Computed values

Task: estimate the HISS result for the (100) face of Pt-Al compound Pt5Al (C2/m) (film thickness 11.5 Å).
Answer: electron work function 5.46 eV